First-principles data

[OFR2] ZrIr (Pm-3m): ΔE_f = -0.83 eV per atom
[vdW-DF2] alpha-tricadmium diarsenide (I4_1/acd): ΔE_f = -0.09 eV per atom [expt.: formation enthalpy = -9.1 kcal/mol (tetragonal, 298 K)]